First-principles data

1. α-cristobalite SiO2(101) with 4.9 single silanols per nm², band of the C-N stretch of N bonded to C and Mo (mixed with the rock of CH3 bonded to C; skeletal bend at C bonded to three C and N; the lower in wavenumber of 2 such; one mode per cell) at the reacting site after the step O-H* + Mo(NtBu)2(NMe2)2 → O-Mo(NtBu)2(NMe2)* + HNMe2, 1.6 nm² cell: DFT-PBEsol (remark: not checked against measurements; the product may have lower forms; rough, from few k-points) in-plane IR intensity per cell (x + y) 250 km/mol
2. monoclinic indium gallium zinc oxide (InGaZnO<sub>4</sub>) in P2/m, N dopant on an O site adjacent to a Sn dopant on a Ga site, cation-ordered structure, O site coordinated by 2 Ga + 2 Zn (mean distance 2.03 Å), total magnetic moment 1 μB for q = +3 and 0 μB for q = +2: hybrid DFT (HSE06) (remark: one charge is never the lowest (negative U); the pair isn't bound at some charges; such barriers missed their lab check, and real ones can be far lower) ΔE<sub>b</sub> for electron capture, q = +3 (classical, from potential energy curves along the configuration coordinate) 0.18 eV, Marcus-theory energy barrier to electron capture, initial charge +3 0.24 eV, ΔE<sub>b</sub> for hole capture, q = +2 (classical, from potential energy curves along the configuration coordinate) 0.10 eV, nonradiative hole capture barrier in the Marcus approximation, charge state +2 before capture 0.10 eV
3. Si(100)-(2×1) slab fully H-capped at the dimers, one H per dimer atom, etch step (*Si)2SiCl2 + Cl2(g) → (*Si)SiCl3 + *SiCl (Cl2 breaking the Si-Si back bond; once the site has reacted with 1 HCl), A = 1.18 nm² per surface cell: r²SCAN+rVV10 zero-point correction to the adsorption energy before reaction 0.01 eV
4. ferroelectric o-phase (Pca21) Hf<sub>0.5</sub>Zr<sub>0.5</sub>O<sub>2</sub> (001) layer between two grounded O-terminated RuO<sub>2</sub> (100) contacts, 10 cation planes thick, ordered alloy, rutile RuO2 strained to fit the film, abrupt single-domain model, polarization counted from cubic fluorite: RPBE on r²SCAN+rVV10 geometries (remark: the same calculation in r2SCAN+rVV10 missed its lab check; sensitive to spin; includes any change in the interface's bonding) n-type Schottky barrier for P away from the electrode relative to P toward it 1.48 eV
5. a-In-Ga-O (cation ratio In:Ga = 1:5), O atom (bonded to 3 Ga; 2.55 Å from the defect) at interstitial H (charge -1; as a hydroxyl; nearest metals Ga at 2.5 Å, Ga at 2.6 Å, Ga at 2.8 Å, Ga at 3.0 Å and Ga at 3.2 Å): DFT (r2SCAN) (remark: such values missed their lab check; a learned potential made the glass; metals trap two of the electrons, and in HSE06 such forms are almost never as stable as charge +1; includes a lasting rearrangement of the glass) ¹⁷O QCC (C_Q) 5.47 MHz, asymmetry parameter η of the electric field gradient tensor 0.58
6. cubic AuAl<sub>2</sub> intermetallic in Fm-3m, unsupported 1.49-nm-thick nanosheet with (110) faces, made, 7-atomic-layer film with current flowing along [001] at 300 K: PBEsol + non-self-consistent spin-orbit coupling on rescaled r²SCAN geometries (remark: not checked against measurements) ballistic conductance per width G/W at -0.2 eV relative to the Fermi level 11.0 G₀/nm, ballistic conductance per width G/W at -0.1 eV relative to the Fermi level 10.8 G₀/nm, ballistic conductance per width G/W at +0.1 eV relative to the Fermi level 9.17 G₀/nm, ballistic conductance per width G/W at +0.2 eV relative to the Fermi level 8.24 G₀/nm
7. adsorbate-free RuAl(110), ordered monolayer of the alkyne C8H6 (R-C≡CH → RCC* + ½ H2, R = phenyl), 2-molecule cell, 3.19 molecules/nm²: r²SCAN+rVV10 on rev-vdW-DF2 geometries (remark: this kind of calculation missed its lab check; r2SCAN+rVV10's magnetism here may be an artefact; such changes were mostly too negative) Φ<sub>coated</sub> − Φ<sub>uncoated</sub> -1.10 eV
8. a-Ga-Zn-O (cation ratio Ga:Zn = 2:1), Ga atom (bonded to 4 O; 3.72 Å from the defect) at an O vacancy holding one H (charge +1; as H on metal; the missing O was bonded to 2 Ga and 1 Zn; nearest metals Ga at 1.8 Å, Zn at 2.1 Å, Ga at 2.7 Å, Ga at 3.6 Å and Ga at 3.6 Å): DFT (r2SCAN) (remark: such values missed their lab check; a learned potential made the glass) ⁷¹Ga C_Q 24.0 MHz, asymmetry parameter η of the electric field gradient tensor 0.74
9. pristine molybdenum (110) substrate, C atom (in C14H20HfO; bonded to H, 2 C and Hf, and to Mo of the surface) of reacted Hf(MeCp)2Me(OMe) (rearranged), coverage 0.65 × 10¹⁴ cm⁻²: PBEsol ΔSCF on r²SCAN+rVV10 geometries (remark: its lab check passed, but had no case like this; other products may be lower) C 1s BE (vs. E<sub>F</sub>, one-point calibration to experiment) 284.62 eV
10. an N vacancy near the interface of Si3N4 on Si(111), 1.2 Å into the amorphous Si3N4 from interface 1, at a site bonded to 3 Si: HISS (remark: one site in one model; the defect moves or rebonds away from this site; the same calculation in HSE06 missed its lab check) defect effective U parameter centered on charge state 0 -1.75 eV
11. cubic magnesium zinc selenide (MgZn<sub>7</sub>Se<sub>8</sub>) in F-43m, C dopant on a Zn site, ordered alloy, 24g, 4 Se first neighbours averaging 2.46 Å, elemental-reservoir limit with zero chemical potential offsets: hybrid DFT (HSE06) (remark: not checked against measurements) formation energy (E<sub>F</sub> = E<sub>g</sub>/2) 6.76 eV, most stable charge state with the Fermi level at midgap 1 e, defect formation energy at the valence band maximum (q = +2) 4.65 eV, defect formation energy at the valence band maximum (q = +1) 5.51 eV, defect formation energy at the valence band maximum (q = 0) 7.07 eV, defect formation energy at the valence band maximum (q = -1) 8.92 eV
12. Ge(110) surface with each topmost Ge atom bonded to one H atom, etch step Br2(g) → Br (on a further Ge) + Br (on the site's own Ge), with the surface's Ge-Ge and Ge-Ge parted, and Ge-H formed (the first reaction of Br2 near the Ge-Ge chain bond of (*Ge)(*GeH)2GeH), 1.36 nm² slab model: rev-vdW-DF2//r²SCAN+rVV10 (remark: not checked against measurements) adsorption energy of the pre-reaction complex (negative if exothermic) -0.41 eV, product energy relative to the separated reactants -0.92 eV